PBEsol predicts that Si: silicon with 5 H added, structure 99509b has an E − E_initial of -1.11 eV.